Calculated properties

Formula	Symmetry	System	Theory	Remark	Result
ruthenium aluminide	Pm-3m, cubic	isolated 0.75 nm thick (100) slab, 5 atomic planes, Al termination on each side, ordered Cl adsorption on the top surface at 5.6 atoms nm⁻², [010] transport at 300 K	r²SCAN	not checked against measurements	ballistic conductance per width 5.88 G₀/nm; ballistic conductance per cross-sectional area 0.610 ×10¹⁵ S/m²; ratio to the bulk's ballistic conductance per area 0.482; ratio to the bulk's conductivity (at the same constant relaxation time) 0.432; ratio to the clean film's ballistic conductance (along the same crystal direction) 1.22
CoCp2 adsorbed on bare Pt(111)	-	associative (non-dissociative) adsorption at 0.94 nm⁻²	vdW-DF2	the same calculation in r2SCAN+rVV10 missed its lab check; at best metastable, as a reacted form is lower in r2SCAN+rVV10	adsorption energy (negative if bound) -1.55 eV
wurtzite GaN(0001) film sandwiched between two Mo(110) electrodes under short-circuit boundary conditions	-	single-domain film of 8 cation layers, sharp interfaces, bcc Mo electrodes strained to the film lattice	r2SCAN+rVV10	not checked against measurements; a band edge is near the Fermi level in r2SCAN+rVV10, so carriers may spill into the film	out-of-plane polarization in the film's middle as a share of the bulk's 102 %
LiTaO3	R3c	LiNbO3-type structure, in shear on (01-12) along [01-1-1], other stresses relaxed	r²SCAN	-	shortest Li-O distance (among the unstrained crystal's neighbours, at the highest stress) 2.04 Å; longest Li-O distance (among the unstrained crystal's neighbours, at the highest stress) 2.49 Å; shortest Ta-O distance (among the unstrained crystal's neighbours, at the highest stress) 1.92 Å; longest Ta-O distance (among the unstrained crystal's neighbours, at the highest stress) 2.08 Å
O-doped bcc W Σ75 (3 -4 0)/(2 -11 10) 52.2° asymmetric GB	-	putative ground state, 2.66 solutes/nm²	r2SCAN + Landauer transport	this method missed its lab check on pure metals' clean boundaries; the solute changed the boundary's structure; a lower structure may exist	specific resistance added to the clean boundary's 0.1 fΩ m²; specific resistance 1.73 fΩ m²; mean electron reflection probability (incident from the (3 -4 0) grain) 58.3 %; mean electron reflection probability (incident from the (2 -11 10) grain) 58.7 %; Landauer conductance per area 0.3385 ×10¹⁵ S/m²
clean Co(0001) surface	-	reaction HfCp(NMe2)3 → C11H22HfN3* + H* (by C-H scission; HfCp(NMe2)3 = (cyclopentadienyl)tris(dimethylamido)hafnium), in-plane cell area 0.84 nm²	RPBE//r2SCAN+rVV10	not checked against measurements	reaction energy (from the separated reactants to the adsorbed products) 0.74 eV
an extra Na atom in amorphous CaMgSi2O6	-	charge +1, Fermi level at mid-gap, mean over cells' lowest sites	HSE06 on r2SCAN geometries	not checked against measurements; a learned potential made the glass	solution energy (against a free Na atom) -2.98 eV
bare (100)-oriented TiN relative to amorphous Si₃N₄ with surface group densities of 4.3 nm⁻² for NH₂ and 4.3 nm⁻² for NH	-	initial uptake of tricarbonyl(trimethylenemethane)ruthenium after the inhibitor trimethoxy(propyl)silane (100 Pa; a layer with a one-molecule gap in each cell wherever it stays), p_precursor = 10 Pa	transition-state theory on optB88-vdW//r2SCAN+rVV10 (no better than guessing on published processes)	r2SCAN+rVV10 missed its lab check on sticking probabilities; first steps on ideal surfaces, not a film's selectivity; one patch of a glass that a learned potential made; the limits are for a further step that takes 1 s or no time; the slab has a lower form; this approach missed its lab check on selectivity	lower limit of log10 of the uptake rate on TiN(100) over that on Si3N4 (150 °C) -0.6; lower limit of log10 of the uptake rate on TiN(100) over that on Si3N4 (250 °C) 1.6; lower limit of log10 of the uptake rate on TiN(100) over that on Si3N4 (350 °C) -0.8; upper limit of log10 of the uptake rate on TiN(100) over that on Si3N4 (150 °C) 11.8; upper limit of log10 of the uptake rate on TiN(100) over that on Si3N4 (250 °C) 11.2; upper limit of log10 of the uptake rate on TiN(100) over that on Si3N4 (350 °C) 9.0
Si transfer from adsorbed SiCH₂CHCH₂ to the Ni/Si-terminated NiSi(111) surface to give CH₂CHCH₂* and Si*	-	-	rev-vdW-DF2	-	C-Si distance in the transition state (breaking bond) 2.30 Å; magnitude of the transition state's imaginary frequency (rigid slab) 44 cm-1; net Bader charge on the adsorbate in the transition state -0.35 e; zero-point correction to the forward barrier -0.05 eV
non-crystalline HfO₂ with 6.7 surface OH groups per square nanometer	-	reaction [C6H5N]H* + Hf(NMe2)4 → [C6H5N]Hf(NMe2)3* + HNMe2 (Hf(NMe2)4 = tetrakis(dimethylamido)hafnium) at a full inhibitor layer of aniline (bound by aniline + OH* → C6H6N* + H2O; 4.2 per nm²), in-plane cell area 1.19 nm²	optB88-vdW//r2SCAN+rVV10	not checked against measurements; one patch of a glass that a learned potential made	reaction energy (from the separated reactants to the separated products) 0.88 eV
HCl adsorbed on GaN(0001), with NH2 on three in four of the top Ga atoms and NH3 on the rest	-	coverage 0.95 per nm², reacted: split into Cl (unbound) and H (on N), 1 Cl-H bond opened	r2SCAN+rVV10	not checked against measurements; the slab has an unscreened polarization field; other products may be lower	reactive adsorption energy from the gas (negative if exothermic) -1.18 eV
the gas-phase reaction MoOCl4 + Si(OH)(CH3)(OSiH3)2 → Mo(OSi(CH3)(OSiH3)2)(OH)Cl4	-	second reactant: a molecular model of a silanol beside a methyl; surface modeled: a low-k organosilicate	ωB97M-V//ωB97X-D3(BJ) (ωB97X-V for some structures)	-	Eckart tunneling factor at the highest transition state (100 °C) 2.6; Eckart tunneling factor at the highest transition state (200 °C) 1.8; Eckart tunneling factor at the highest transition state (300 °C) 1.5; Eckart tunneling factor at the highest transition state (400 °C) 1.3
outward B diffusion at Al₃Sc(111) (Al/Sc termination)	-	1.1 B/nm², most stable site at 2.15–4.3 Å depth → most stable site at depth ≤ 2.15 Å	RPBE + harmonic transition-state theory on rescaled rev-vdW-DF2 geometries and vibrations	not checked against measurements; a host atom moved far off its site	log10 of the rate constant in s⁻¹ (200 °C) -1.2; log10 of the rate constant in s⁻¹ (300 °C) 1.2; log10 of the rate constant in s⁻¹ (400 °C) 2.9
bare amorphous Al2O3	-	top Al atom (originally bonded to 3 O) carrying 2 Me2amd (the surface has 2 H on its O atoms; Me2amd = N,N'-dimethylacetamidinate), 1.11 nm² cell	r2SCAN+rVV10	a state may be metastable; crowded by its periodic images; one patch of a glass that a learned potential made	Bader charge of the Al atom 2.57 e; total Bader charge of the ligands -1.70 e; outward displacement of the Al atom 0.68 Å; length of the Al atom's shortest bond to the surface 1.76 Å; number of the Al atom's remaining bonds to the surface 3
SiF₄* → SiF₃* + F* on the Si-terminated C54-TiSi₂(111) surface	-	-	rev-vdW-DF2	DFT didn't follow the whole path	F-Si distance in the transition state (breaking bond) 1.71 Å; magnitude of the transition state's imaginary frequency (rigid slab) 81 cm-1; net Bader charge on the adsorbate in the transition state -0.41 e; zero-point correction to the forward barrier -0.03 eV
reaction of gaseous Ni(PF₃)₄ with 2 SiH₃CH₃(g) to give solid NiSi₂, 4 PF₃(g), 2 H₂(g) and 2 CH₄(g)	-	-	r2SCAN+rVV10//rev-vdW-DF2	this method missed its lab check, putting depositions too far uphill	electronic reaction energy 0.70 eV; reaction free energy with each gas at 1 bar (200 °C) -2.66 eV; reaction free energy with each gas at 1 bar (300 °C) -3.31 eV; reaction free energy with each gas at 1 bar (400 °C) -3.95 eV
SiMe4 adsorbed on bare CoSi2(111), ending in a Si-Co-Si trilayer	-	associative (non-dissociative) adsorption at 0.91 nm⁻²	vdW-DF2	not checked against measurements	adsorption energy (negative if bound) -0.36 eV
gaseous Si(NEt2)	-	name: (diethylamido)silicon	B2GP-PLYP-D3(BJ)//ωB97X-D3(BJ)	not checked against measurements	vertical ionization energy 6.26 eV; adiabatic ionization energy 6.05 eV
amorphous Ga-Zn oxide (Ga:Zn = 5:1)	-	O atom (bonded to 3 Ga; 3.14 Å from the defect) at an O vacancy holding one H (charge -1; as H on metal; the missing O was bonded to 2 Ga and 1 Zn; nearest metals Ga at 1.2 Å, Ga at 1.8 Å, Zn at 2.5 Å, Ga at 3.3 Å and Ga at 3.3 Å)	r²SCAN	such values missed their lab check; a learned potential made the glass; metals trap two of the electrons, and in HSE06 such forms are almost never as stable as charge +1	quadrupole coupling C_Q of ¹⁷O 6.70 MHz; field-gradient asymmetry η 0.47
gas-phase reaction Al(CH3CH(CH2)CH3)2(MeCp) → AlH(CH3CH(CH2)CH3)(MeCp) + CH3C(CH2)CH3	-	-	transition-state theory on CCSD(T)//PBE0-D3(BJ) with Lindemann falloff	the same calculation in ωB97M-V missed its lab check on main-group rates	log10 of the rate constant in s⁻¹ (300 °C, in 100 Pa of N2) -0.2
2H-molybdenum diselenide	P6₃/mmc, hexagonal	interstitial zinc atom	r2SCAN+rVV10	the spin is unsure; a lower state may be missing	unpaired electrons (charge +2) 0.0; unpaired electrons (charge +1) 1; unpaired electrons (charge 0) 0.0; local moment on the Zn atom (charge +1, in its PAW sphere) 0.13 μB
zinc-blende indium arsenide	-	boron substituting for indium, charge state 0, defect concentration 1×10²⁰ cm⁻³, T = 300 K, within the RTA	r2SCAN + T-matrix and Boltzmann transport	this method missed its lab check; the host's gap nearly or wholly closes in this functional	phonon frequency (below which 50% of the heat is carried) 0.96 THz; phonon mean free path (below which 50% of the heat is carried) 400 nm
bixbyite scandium oxide	-	magnesium substituting for scandium, lowest formation energy configuration for each q	HSE	not checked against measurements	change in formation energy at a hydrostatic volume change of -1.5% (charge -1, Fermi level at the valence band top) -16 meV; change in formation energy at a hydrostatic volume change of +1.5% (charge -1, Fermi level at the valence band top) 10 meV; change in formation energy at -2% biaxial strain in the (001) plane in the most favourable orientation (charge -1, Fermi level at the valence band top) -102 meV; change in formation energy at +2% biaxial strain in the (001) plane in the most favourable orientation (charge -1, Fermi level at the valence band top) -89 meV; change in formation energy at -1% strain under uniaxial stress along [110] in the most favourable orientation (charge -1, Fermi level at the valence band top) -25 meV; change in formation energy at +1% strain under uniaxial stress along [110] in the most favourable orientation (charge -1, Fermi level at the valence band top) -20 meV
Rh₂Ta	Pnma, orthorhombic	b is the shortest and c the longest lattice vector	r²SCAN	-	lattice constant a 5.378 Å; lattice constant b 4.197 Å; lattice constant c 8.042 Å